Mg2HfPt3 (P4/mmm) by HSE06 -> calculated band gap 0.00 eV
Ti4Ir (I4/m) by r2SCAN+rVV10 -> formation energy -0.47 eV/atom
monoclinic KNaCdO₂ (C2/m) by r²SCAN (remark: doubtful) -> m_h* (harmonic average over directions) 1.106 m_e
tetragonal MgCdZn₂S₄ (I-4) by rev-vdW-DF2 -> calculated band gap 1.97 eV
tetragonal Ag₂CuSnS₄ (I-4) by vdW-DF3-opt2 -> electronic density of states near the Fermi level (within about 0.2 eV) 0.626 states/eV per atom
Mg2YSi2 (P4/mmm), +1.6% biaxial strain in the (001) plane by WC -> electronic density of states near the Fermi level (within about 0.2 eV) 0.345 states/eV per atom, strain-induced change in total energy 4.627 meV/atom, average of the two in-plane principal stresses (tension taken as positive) 2.433 GPa
trigonal Mg₂SeTe (P3m1), -1% biaxial strain parallel to (0001) by BLYP+D3(BJ) -> strain-induced change in total energy 1.444 meV/atom, average of the two in-plane principal stresses (tension taken as positive) -0.801 GPa
tetragonal Fr₂PbCl₄ (I4/mmm) by PBEsol -> m_h* (harmonic average over directions) 0.330 m_e, modulus of rigidity (Hill average) 6.86 GPa, Young's modulus E in the Hill approximation 18.32 GPa, stiffness matrix element C11 43.20 GPa, stiffness matrix element C12 4.47 GPa